First-principles data

We ran PBEsol with a finer k-mesh on r2SCAN+rVV10 geometries on a short-circuited SrRuO3/PbTiO3/SrRuO3 (001) capacitor with a tetragonal P4mm film and RuO2-terminated electrodes (17 cation planes thick, ending in PbO, cubic perovskite SrRuO3 strained to fit the film, abrupt single-domain model, with Ca in place of all the outermost cations at its top interface, at the top electrode) (remark: the same calculation in r2SCAN+rVV10 missed its lab check; sensitive to spin; a band edge is near the Fermi level in r2SCAN+rVV10, so carriers may spill into the film; includes any change in the interface's bonding) and found that its electron barrier change ΔΦ_n upon polarization switching (away from the electrode minus toward it) is 1.27 eV. When the Mo(110)/wz-Al0.67Sc0.33N(0001)/Mo(110) heterostructure under short-circuit conditions (8 cation planes thick, ordered alloy with zigzag chains of the rarer cation, bcc Mo strained to fit the film, abrupt single-domain model, with Al in place of all the outermost cations at its top interface, at the top electrode) is calculated with r2SCAN+rVV10 (remark: this method missed its lab check; includes any change in the interface's bonding), the electron barrier change ΔΦ_n upon polarization switching (away from the electrode minus toward it) is -0.37 eV and the screening length λ_eff is -0.015 Å. When a zero-bias MIM junction of FE Hf0.5Zr0.5O2(001) (Pca2_1) with W(110) on both sides (8-cation-layer monodomain film, cation-ordered, biaxially strained by +2%, sharp interfaces, bcc W electrodes strained to the film lattice, P referenced to cubic fluorite) is calculated with LDA on r2SCAN+rVV10 geometries (remark: the same calculation in r2SCAN+rVV10 missed its lab check; includes any change in the interface's bonding), the electron barrier change ΔΦ_n upon polarization switching (away from the electrode minus toward it) is -0.59 eV. We ran RPBE on r2SCAN+rVV10 geometries on a zero-bias MIM junction of FE Hf0.5Zr0.5O2(001) (Pca2_1) with Mo(110) on both sides (8 cation planes thick, ordered alloy, bcc Mo strained to fit the film, abrupt single-domain model, polarization counted from cubic fluorite, with Ta in place of the metal of the electrode's first plane at its top interface, at the bottom electrode) (remark: the same calculation in r2SCAN+rVV10 missed its lab check; includes any change in the interface's bonding) and found that its electron barrier change ΔΦ_n upon polarization switching (away from the electrode minus toward it) is 0.05 eV. When a shorted capacitor of wurtzite Al0.67Sc0.33N (0001) between Pt(111) electrodes (8 cation planes thick, ordered alloy with zigzag chains of the rarer cation, fcc Pt strained to fit the film, single domain, with 1/3 O added for each outermost cation at its top interface, at the top electrode) is calculated with spin-polarized r2SCAN+rVV10 on geometries relaxed without spin (remark: the same calculation in r2SCAN+rVV10 missed its lab check; an interface reacted; includes any change in the interface's bonding), the electron barrier change ΔΦ_n upon polarization switching (away from the electrode minus toward it) is 0.58 eV. We ran RPBE on r2SCAN+rVV10 geometries on a shorted capacitor of wurtzite GaN (0001) between IrO2-ended SrIrO3(001) electrodes (8 cation planes thick, cubic perovskite SrIrO3 strained to fit the film, single domain) (remark: the same calculation in r2SCAN+rVV10 missed its lab check; an electrode reconstructed; an interface reacted; sensitive to spin; includes any change in the interface's bonding) and found that its electron barrier change ΔΦ_n upon polarization switching (away from the electrode minus toward it) is 0.17 eV. We ran LDA on r2SCAN+rVV10 geometries on a slab of hexagonal wurtzite Al0.86Sc0.14N(0001) in contact on both sides with the Mo-terminated surface of short-circuited MoN(0001) electrodes (abrupt-interface single-domain slab with 8 cation planes, minority cations forming ordered zigzag chains, film lattice imposed in plane on NiAs-type MoN) (remark: the same calculation in r2SCAN+rVV10 missed its lab check; includes any change in the interface's bonding) and found that its electron barrier change ΔΦ_n upon polarization switching (away from the electrode minus toward it) is -0.55 eV. We ran spin-polarized r2SCAN+rVV10 on geometries relaxed without spin on the TiN/o-Hf0.5Zr0.5O2/TiN stack in short circuit ((001)-oriented Pca2_1 film, Ti-terminated (111) electrodes) (thickness: 10 cation planes, alloy: ordered, electrodes: TiN (B1) strained to the film, model: abrupt single-domain, P reference: cubic fluorite) (remark: the same calculation in r2SCAN+rVV10 missed its lab check; includes any change in the interface's bonding) and found that its electron barrier change ΔΦ_n upon polarization switching (away from the electrode minus toward it) is 0.42 eV.